First-principles data

With PBEsol, we obtain for bcc iron (space group Im3̄m, No. 229) an electronic DOS in a window of about ±0.2 eV centered on the Fermi energy of 0.978 states/eV per atom, an average Fermi velocity of 3.921 10⁵ m/s, a spin polarisation in the vicinity of the Fermi level of 44.97 % and a largest local magnetic moment (spin contribution) of 2.206 μB. When it is measured, the ordered moment is 2.2 μB (bcc, for Fe, 0 K, neutron diffraction).
With PBE+D3(BJ), we obtain for In substituting for Si (site 2 of 2) in 4H-silicon carbide (space group P6₃mc, No. 186) (1 out of 16) (remark: doubtful: it includes the strain energy of another functional's geometry) a substitution energy of 4.42 eV.
Calculations on CsRbLi₄I₆ (space group C2/m, No. 12) with r2SCAN (remark: doubtful: it includes the strain energy of another functional's geometry) yield an alloy formation enthalpy from the Immm parent compounds CsLi₂I₃ and RbLi₂I₃ of 1.531 meV per atom.
With PBE+D3(BJ), we obtain for Cr2MoS6 (space group C2/m) an a-axis length of 12.53 Å, a lattice parameter b of 3.200 Å, a lattice parameter c of 7.612 Å, a density ρ of 4.483 g/cm^3, a mean nearest-neighbor separation of 2.271 Å and a β angle of the conventional unit cell of 107.7 deg.
With PBE, we obtain for a neutral Al self-interstitial in Pb₂AlNbO₆ (space group P4/mmm, No. 123) (30 atoms per supercell, pure elements as reference) a ΔE_f of 2.95 eV.
Calculations on the (010) face of Na₂Bi₂S₃Te (space group Cm, No. 8) (6.3 Å thin film) with LDA (remark: doubtful: it includes the strain energy of another functional's geometry) yield a γ_surf of 0.69 J m-2.
With LDA, we obtain for Si substituting for Al (next to 1 As and 3 Sb) in ordered AlAs₀.₅Sb₀.₅ (space group R3m, No. 160) (1 out of 14) a calculated largest gap near E_F of 0.612 eV and a calculated energy separation between the highest filled and lowest empty states of 0.000 eV.
Calculations on Ti2GeSi3 (space group C2) with PET-OMat-S (machine-learned potential) yield a formation energy per atom of -0.50 eV per atom.
Calculations on the (010) face of ordered NiGe₀.₅Si₀.₅ (space group P2₁/m, No. 11) (5.1 Å thin film) with PBEsol yield a mean nearest-neighbor separation of 2.261 Å, a film thickness (nucleus to nucleus) of 3.401 Å and a shortest interatomic contact of 2.231 Å.
Calculations on the (010) face of GeSi₂N₄ (space group P2₁/m, No. 11) (7.5 Å thin film) with HSE06@PBE yield an ionization energy of 6.72 eV.
With PBEsol, we obtain for the (010) surface of Ca2GaSn (space group Amm2) (4.5 Å film) an electronic DOS in a window of about ±0.2 eV centered on the Fermi energy of 0.653 states/eV per atom.
Calculations on ordered Sn₀.₅Si₀.₅C (space group R3m, No. 160) with r2SCAN (remark: doubtful: it includes the strain energy of another functional's geometry) yield a formation energy per atom of 0.34 eV per atom.
With PBE, we obtain for a neutral Zn vacancy (site 3 of 3) in MgZn3O4 (space group Pm) (32-atom cell) a net μ_spin per cell of 1.997 μB and a largest local magnetic moment (spin contribution) of 0.254 μB.
With PET-OMat-S (machine-learned potential), we obtain for chromium tantalate (CrTaO₄) (space group Cmmm, No. 65) a lowest Γ-point phonon frequency excluding acoustic modes (imaginary reported as negative) of 43.50 1/cm.
Calculations on F substituting for O in periclase (magnesia) (1 out of 16) with SevenNet-l3i5 (machine-learned potential) yield a substitution energy of 1.68 eV.
With r2SCAN, we obtain for C substituting for N in δ-WN (space group P-6m2) (1 in 18) an electronic DOS in a window of about ±0.4 eV centered on the Fermi energy of 0.470 states/eV per atom.